Simulation summary

* Bi4O4TeSe (space group Cmmm, No. 65): GGA-PBEsol transverse speed of sound in a polycrystal 1.969 km/s, elastic Debye temperature 245.1 K
* Se2SiO6 (space group P2_1/c, No. 14): LDA transverse speed of sound in a polycrystal 2.949 km/s, elastic Debye temperature 420.1 K
* Ti4Pt4Si3Ge (space group P-43m, No. 215): MACE-MPA-0 (machine-learned potential) transverse speed of sound in a polycrystal 2.599 km/s, elastic Debye temperature 335.8 K
* NaBiZrTiO6 (space group Cm, No. 8): GGA-PBE transverse speed of sound in a polycrystal 2.260 km/s, elastic Debye temperature 294.0 K
* Si4GeC3 (space group P-43m, No. 215): GGA-PBE transverse speed of sound in a polycrystal 5.484 km/s, elastic Debye temperature 769.1 K
* L10 AgPd (space group P4/mmm, No. 123): MACE-MPA-0 (machine-learned potential) transverse speed of sound in a polycrystal 1.863 km/s, elastic Debye temperature 243.8 K
* Cs2BrCl (space group Fm-3m, No. 225): GGA-PBE transverse speed of sound in a polycrystal 1.307 km/s, elastic Debye temperature 126.3 K
* Pb4HfSnSb2O13 (space group Cm, No. 8): SevenNet-l3i5 (machine-learned potential) transverse speed of sound in a polycrystal 2.808 km/s, elastic Debye temperature 379.3 K
* FeCo7 (space group P-6m2, No. 187): SevenNet-l3i5 (machine-learned potential) transverse speed of sound in a polycrystal 2.832 km/s, elastic Debye temperature 422.5 K
* Ga5PAs4 (space group R3m, No. 160): GGA-PBE transverse speed of sound in a polycrystal 2.951 km/s, elastic Debye temperature 341.5 K
* Fe3Co2Al (space group P4/mmm, No. 123): GGA-PBEsol transverse speed of sound in a polycrystal 3.123 km/s, elastic Debye temperature 466.2 K
* Hg3ZnCdSeTe4 (space group Cm, No. 8): PET-OMat-S (machine-learned potential) transverse speed of sound in a polycrystal 1.502 km/s, elastic Debye temperature 154.6 K